Simulation summary

Within GFN1-xTB (tight binding), 21R-SiC (+1.6% (0001) biaxial strain) is found to have a harmonic average of the effective mass of holes over crystal directions of 0.748 m₀. In experiments on unstrained SiC (phase not stated), the hole mass is 1 m_e.